Simulation summary

sinoite (Si₂N₂O), Si-site Co (Co(Si)), charge -2, spin 3/2, about C1 symmetry, nucleus: Co with 1 O at 1.87 Å and 3 N at 1.95 to 1.96 Å, part of the defect and with the most spin
functional: DFT-HSE06
∫(ρ↑ − ρ↓) dV over the atom's Voronoi cell: 2.666 electrons
spin-up minus spin-down s occupation in the atom's PAW sphere: 0.010 electrons
PAW-sphere p spin population of the atom: 0.066 electrons
d-orbital spin population in the atom's PAW sphere: 2.542 electrons

SiMe3Cl adsorbed on AlN(0001), with OH on three in four of the top Al atoms and H2O on the rest, non-dissociative adsorption, θ = 1.00 nm⁻²
functional: r²SCAN+rVV10
remark: the slab has an unscreened polarization field; the surface is metastable, as it has a lower form
E_def(surface): 0.03 eV
E(adsorbate in adsorbed geometry) − E(relaxed free adsorbate): 0.01 eV
interaction energy of the deformed adsorbate and surface: -0.49 eV
nonlocal correlation contribution to the adsorption energy (dispersion): -0.27 eV

elementary step AlH(CH₃)₂* → AlH(CH₃)* + CH₃* over the Al termination of RuAl(100) in the presence of preadsorbed chlorine (5.6 atoms/nm²), 1.07 nm² of surface per periodic cell
functional: harmonic transition-state theory on rev-vdW-DF2
remark: this method missed its lab check on clean surfaces' barriers; the barrier may be too high, as the path starts above the reactants' lowest state; the search may have missed a lower arrangement of the layer; no saddle was found on the path
log10 of the forward rate coefficient in s⁻¹ at 200 °C: 5.4
log10 of the forward rate coefficient in s⁻¹ at 300 °C: 6.9
log10 of the forward rate coefficient in s⁻¹ at 400 °C: 8.0
log10(k_rev/s⁻¹) at 300 °C, per site at unit coverages: 6.6
log10 of the reactive sticking probability at 300 °C, assuming no blocking by the layer: 0.0

CHCCHCHC(ads) on Ir(100)
functional: rev-vdW-DF2
adsorbate net charge from Bader charge analysis: -0.64 e
ΔWF on adsorption, 1.19 nm² per adsorbate: -0.72 eV
highest harmonic wavenumber of the adsorbate: 3078 cm⁻¹